compound	case	method	remark	result
non-polar orthorhombic (Pbcn) HfO2 with Al on 12.5% of the cation sites and F on 6.25% of the anion sites	stress-free, one quasi-random Hf28Al4O60F4 cell	r²SCAN	not checked against measurements	short lattice constant of the pseudocubic cell 4.857 Å; bpc (apc ≤ bpc ≤ cpc) 5.172 Å; longest edge of the pseudocubic cell 5.662 Å
InGaZnO₄ (amorphous, low density, 5.53 g/cm³)	O atom (bonded to 1 In, 1 Ga and 1 Zn; 3.22 Å from the defect) at an O vacancy holding one H (charge +1; as H on metal; the missing O was bonded to 2 In and 1 Ga; nearest metals In at 2.1 Å, In at 2.2 Å, Ga at 2.9 Å, Zn at 3.8 Å and Zn at 4.1 Å)	LAK on r²SCAN geometries	such values missed their lab check; a learned potential made the glass	¹⁷O quadrupolar coupling constant C_Q -5.01 MHz